Simulation summary

Formula; Space group; System; Functional; Remark; Specific surface energy [J/m2]; measured
AgCuSn (100); I4/mmm, tetragonal; film thickness 8.2 Å; LDA; doubtful: it includes the strain energy of another functional's geometry; 1.3; -
rutile-type iridium dioxide (100); -; film thickness 9.1 Å; PBE; -; 1.9; -
CuZnO2 (11-20); P3m1, trigonal; film thickness 9.6 Å; PBEsol; -; 0.9; -
Si5CGe4 (100); Imm2, orthorhombic; film thickness 3.7 Å; MACE-MPA-0 (machine-learned potential); -; 0.7; -
IrNiGe2 (010); P21/m, monoclinic; film thickness 7.2 Å; PET-OMat-S (machine-learned potential); -; 1.4; -
gamma-YDS (010); -; film thickness 10.8 Å; PBEsol; -; 1.1; -
galena (PbS); Fm-3m; (001) surface, 8.8 Å film; PW91; doubtful: it includes the strain energy of another functional's geometry; 0.2; -
L10 NiFe (110); P4/mmm, tetragonal; film thickness 5.3 Å; PET-OMat-S (machine-learned potential); -; 2.5; -
θ-Al2Cu (101); -; film thickness 3.7 Å; PBE; doubtful: it includes the strain energy of another functional's geometry; 1.1; -
CoNiGeSi; Pmm2; (110) surface, 6.7 Å film; r2SCAN; doubtful: the cell's symmetry or starting geometry may have kept it from a lower structure; 1.1; -
BaCuP (11-20); P63/mmc, hexagonal; film thickness 6.3 Å; PET-OMAD-S (machine-learned potential); -; 0.8; -
LaSi2NbO8 (100); I-4m2, tetragonal; film thickness 10.4 Å; SevenNet-l3i5 (machine-learned potential); -; 0.4; -
hcp Sr; P63/mmc; (10-10) surface, 10.9 Å film; PBE; doubtful: it includes the strain energy of another functional's geometry; 0.4; -
Ba2LaTaO6 (010); C2/m, monoclinic; film thickness 9.1 Å; SevenNet-l3i5 (machine-learned potential); -; 1.0; -
palladium (Pd); -; (001) face, film thickness 21.3 Å; MEAM (force field); -; 1.7; Pd (fcc, Fm-3m): mean surface energy 2.1 J/m²
alpha-Ti; P63/mmc; (10-10) surface, 15.1 Å film; CHGNet 0.3.0 (machine-learned potential); -; 0.7; Ti (P63/mmc): mean surface energy 1.7 J/m²